Calculated properties

| Formula | Space group | Case | Theory | Remark | Result |
|---|---|---|---|---|---|
| CCHCHC(C)C adsorbed on Ir(211) already carrying 3.7 O adatoms per square nanometre | - | simulation cell of 1.09 nm² in the surface plane | rev-vdW-DF2 | - | shortest bond from adsorbate C to surface Ir 1.94 Å; longest C-C bond length within the adsorbate 1.44 Å; longest C-H bond length within the adsorbate 1.10 Å |
| low-cristobalite SiO2(101) carrying 4.9 single (Q³) SiOH groups per 100 Å² | - | reaction O-BCl(OH)* + H2O → O-B(OH)2* + HCl (co-reactant's ligand exchange; following O-H* + BCl3 → O-BCl2* + HCl and then O-BCl2* + H2O → O-BCl(OH)* + HCl; the grafted B is bonded to one O of the surface), periodic cell with a 1.63 nm² cross section | r²SCAN+rVV10 | - | zero-point correction to the activation barrier (from the adsorbed state) -0.15 eV; zero-point correction to the transition-state energy (relative to the separated reactants) -0.03 eV; zero-point correction to the adsorption energy before reaction 0.12 eV; zero-point correction to the reaction energy (from the separated reactants to the separated products) 0.00 eV |
| amorphous Ga2O3 | - | Ga atom (bonded to 4 O; 3.06 Å from the defect) at interstitial H (charge +1; as a hydroxyl; nearest metals Ga at 2.4 Å, Ga at 2.5 Å, Ga at 3.0 Å, Ga at 3.1 Å and Ga at 3.2 Å) | r²SCAN | such values missed their lab check; a learned potential made the glass | quadrupole coupling C_Q of ⁷¹Ga -15.0 MHz; field-gradient asymmetry η 0.28 |
| PbTiO3 with the perovskite structure | - | (111) film at -2% biaxial strain, space group Cm, pseudocubic axes a ≤ b ≤ c | LDA | not checked against measurements; functionals give different space groups; one mode may be slightly unstable | lattice constant a 3.884 Å; lattice constant b 3.884 Å; lattice constant c 3.895 Å; volume per formula unit 58.72 Å³; mean bond angle at the anions that join octahedra 169.3 degrees; largest deviation of a cell angle from 90° 1.3 degrees |
| amorphous oxide of In and Ga in the atomic ratio 1:2 | - | O atom (bonded to 3 Ga; 2.86 Å from the defect) at an O vacancy holding one H (charge +1; as H on metal; the missing O was bonded to 2 In and 1 Ga; nearest metals Ga at 1.7 Å, In at 2.1 Å, In at 2.3 Å, Ga at 3.4 Å and Ga at 3.5 Å) | HSE06 on r²SCAN geometries | such values missed their lab check; a learned potential made the glass | quadrupole coupling C_Q of ¹⁷O 6.22 MHz |
| layer of atomic F on the Mo(111) surface | - | F coverage of 5.8 atoms/nm² | RPBE on rescaled rev-vdW-DF2 geometries | the same calculation in rev-vdW-DF2 missed its lab check on pure metals; metastable, as a structure with another adatom moved lies lower | mean adsorption energy per F atom (F taken from gaseous HF minus ½ H2, negative if exothermic) -1.32 eV |
| Be | P63/mmc, No. 194 | stretched along [0001], otherwise unconstrained | r²SCAN | - | distance between the Be-Be neighbours that the load stretches most (at 12.5% tensile strain) 2.389 Å; distance between the Be-Be neighbours that the load stretches most (at 15% tensile strain) 2.425 Å; distance between the Be-Be neighbours that the load stretches most (at 17.5% tensile strain) 2.460 Å; distance between the Be-Be neighbours that the load stretches most (at 20% tensile strain) 2.496 Å; distance between the Be-Be neighbours that the load stretches most (at 22.5% tensile strain) 2.533 Å; distance between the Be-Be neighbours that the load stretches most (at 25% tensile strain) 2.570 Å |
| amorphous InGaZnO4 | - | In atom (with a share of the trapped electrons; neighbours O at 2.07, 2.20, 2.24 and 2.31 Å; H at 2.30 Å; nearest metal In at 2.80 Å; 1.95 Å from the defect) at an O vacancy with one H 2.3 Å away (charge -1; as H on metal; the missing O was bonded to 3 In and 1 Ga; the metals nearest to the vacant site are In at 1.9 Å, In at 1.9 Å, Ga at 2.1 Å, In at 2.6 Å and Ga at 3.6 Å) | HSE06 ΔSCF on r²SCAN geometries | not checked against measurements; a learned potential made the glass; it may ionize in a larger cell; metals trap two of the electrons, and in HSE06 such forms are almost never as stable as charge +1; without the cell's charged background, about 0.2 eV higher per unit of positive charge | core-level In 3d binding-energy shift (relative to its element's mean in the defect-free film) -0.22 eV |
| gaseous SnF4(PMe3) | - | name: tetrafluoro(trimethylphosphine)tin | binary-encounter-Bethe (BEB) theory on G0W0 levels//ωB97X-D3(BJ) | not checked against measurements | total electron-impact ionization cross section at 100 eV 19.5 Å²; total electron-impact ionization cross section at 200 eV 16.5 Å²; total electron-impact ionization cross section at 500 eV 10.2 Å²; total electron-impact ionization cross section at 1000 eV 6.28 Å² |
| •Ge≡Ge3 defect near the GeO2/Ge(001) interface | - | 1.5 Å into the Ge from interface 2, total charge 0, reaction: Ge• + H2O → Ge-OH + H | RPBE | one path at one site in one model; not checked against measurements | energy of the initial state relative to the neutral dangling bond alone and H2O in the gas 0.42 eV |
| clean rutile TiO2(110) | - | ordered monolayer of the carboxylic acid C8H8O2 (R-COOH → RCOO* + H*, R = benzyl, H* on a surface anion), 2.61 molecules/nm², 1 per cell | rev-vdW-DF2 | this kind of calculation missed its lab check; sensitive to the slab's thickness; such tilts were far too large | tilt of the tails from the surface normal 74 degrees |
| GaN | - | tin dopant on a gallium site paired with a nitrogen monovacancy, most stable configuration of each charge state | HSE06 | not checked against measurements | relaxation volume (charge +2, Fermi level at the valence band top) 7.0 Å³; relaxation volume (charge +2, Fermi level at the conduction band bottom) 19.2 Å³; slope of the formation energy with tensile biaxial strain in the (001) plane (charge +2, Fermi level at the valence band top) -162 meV/%; slope of the formation energy with tensile strain under uniaxial stress along [100] (charge +2, Fermi level at the valence band top, minimum over orientations) -78 meV/%; slope of the formation energy with tensile strain under uniaxial stress along [100] (charge +2, Fermi level at the valence band top, maximum over orientations) -43 meV/% |
| TaAl3 | I4/mmm | D022 structure, in shear on (001) along [010], other stresses relaxed | PBEsol | - | true shear stress (at 21% shear strain) 16.5 GPa |
| lone calcium atom on a free-standing one-layer 1T-HfSe2 membrane with two Se vacancies, one in each face and as near each other as possible | - | - | RPBE on r²SCAN+rVV10 geometries | not checked against measurements; may not be converged; the empty opening is metastable; assumes that the spin changes freely | barrier to pass through the sheet from where it lands 1.66 eV |
| 4H-SiC | P63mc | F on C's site next to Ge on Si's site, 4H polytype, charge 0, spin 1/2, on the hexagonal site of Si and the quasi-cubic site of C, about C1 symmetry, nucleus: C with 4 Si at 1.83 to 1.89 Å, 1.83 Å from the atom with the most spin | HSE06 | - | isotropic ¹³C hyperfine coupling a 24.7 MHz; axial ¹³C hyperfine coupling b (A∥ = a + 2b) 2.27 MHz; net spin on the atom (in its Voronoi cell) 0.031 electrons; net s spin on the atom (in its PAW sphere) 0.003 electrons; net p spin on the atom (in its PAW sphere) 0.003 electrons |
| RuTi | Pm-3m | Ag migration by the vacancy mechanism, on Ru's site, paired with a vacancy of Ru | r²SCAN | not checked against measurements; an upper bound; activation energies built on it missed their lab check | migration barrier (in all three dimensions) 4.00 eV; top of the highest hop in which the guest moves (above the lowest guest-vacancy pair) 3.38 eV |
| monoclinic HfO2 | - | bismuth dopant on a hafnium site, charge 0, spin 1/2, about C1 symmetry, nucleus: O with 2 Hf at 2.02 to 2.12 Å and 1 Bi at 2.12 Å, 2.12 Å from the atom with the most spin | DD-PBE0 on HSE06 geometries | this charge is never the stable one | isotropic ¹⁷O hyperfine coupling a -41.4 MHz; axial ¹⁷O hyperfine coupling b (A∥ = a + 2b) -19.2 MHz; quadrupole coupling eQVzz/h of ¹⁷O -3.41 MHz; net spin on the atom (in its Voronoi cell) 0.110 electrons |
| theta-Al2O3 | - | aluminum monovacancy, at the Al site with 4 O neighbors (average distance 1.77 Å), spin moment 3 μB in the +2 charge state and 2 μB in the +1 charge state | HISS | the same atoms are lower as another defect; the spin is unsure; from an extrapolated curve; such values missed their lab check | relaxation energy (charge +2, from the geometry of charge +1) 1.48 eV; Huang Rhys factor (charge +2, from the geometry of charge +1) 25 |
| non-crystalline In–Ga–Zn oxide with [In]:[Ga]:[Zn] = 3:2:1 | - | O atom (of those within 4 Å) whose 1s level changes most at an O vacancy holding one H (charge +1) | r²SCAN | such values missed their lab check; a learned potential made the glass; some sites include a lasting rearrangement of the glass | size of the quadrupole coupling C_Q of ¹⁷O (mean over 25 sites) 3.50 MHz; size of the quadrupole coupling C_Q of ¹⁷O (lowest of 25 sites) 0.93 MHz; size of the quadrupole coupling C_Q of ¹⁷O (highest of 25 sites) 5.80 MHz; scatter (1σ) of the size of the quadrupole coupling C_Q of ¹⁷O (over 25 sites) 1.41 MHz; size of the quadrupole coupling C_Q of ¹⁷O (mean over the 3 sites where it's bonded to 3 Ga) 5.22 MHz; size of the quadrupole coupling C_Q of ¹⁷O (mean over the 4 sites where it's bonded to 2 In and 2 Ga) 2.90 MHz |
| hydroxylated hexagonal La2O3(0001), with 10.0 OH per nm² | - | band of the symmetric Si-C stretch of CH3 bonded to Si (one mode per cell) at the reacting site after the step O-H* + SiMe3(NMe2) → O-SiMe3* + HNMe2, 1.2 nm² cell | PBEsol | such values missed their lab check in r2SCAN+rVV10; one of several forms of this termination; the product may have lower forms | harmonic wavenumber 597 cm-1 |
| bilayer of a-Al2O3 on top of a-In3GaZn2O8 | - | O atom (bonded to 2 Al at 1.75 to 1.77 Å and 1 Ga at 2.17 Å; 4.9 Å from the defect's centre; 1.8 Å into the amorphous Al2O3 from the interface) at an O vacancy (charge 0; 2.8 Å into the amorphous In3GaZn2O8 from the interface) in a stack | PBEsol ΔSCF on HSE06 geometries | atoms' shifts narrowly missed their lab check; one small model of the interface; includes a wider rearrangement of the stack | core-level O 1s binding-energy shift (relative to the mean line inside the amorphous Al2O3 without the defect) -0.14 eV; initial-state part of the O 1s shift (relative to the mean line inside the amorphous Al2O3 without the defect) 0.29 eV; final-state (screening) part of the O 1s shift (relative to the mean line inside the amorphous Al2O3 without the defect) -0.43 eV |
| ZnO | - | silver dopant on a zinc site paired with a silicon dopant on a zinc site, charge +2, spin 1/2, about C1 symmetry, nucleus: Zn with 4 O at 1.96 to 1.98 Å, 3.1 Å from the atom with the most spin | HSE06 | the isotropic part lacks core polarization | isotropic ⁶⁷Zn hyperfine coupling a -6.93 MHz; axial ⁶⁷Zn hyperfine coupling b (A∥ = a + 2b) -1.21 MHz |
| oxygen vacancy in amorphous In–Ga–O (In:Ga = 1:5) | - | - | HISS + transition-state theory with r²SCAN prefactors | a learned potential made the glass; not checked against measurements | standard deviation over samples of the activation energy of the defect's diffusivity (charge +2, 100 to 400 °C) 0.25 eV |
| AlH3(ads) → AlH2(ads) + H(ads) on the Pt(111) surface | - | - | rev-vdW-DF2 | this method missed its lab check | activation barrier from the adsorbed reactant 0.02 eV; energy of the transition state relative to the gas-phase reactant -3.52 eV |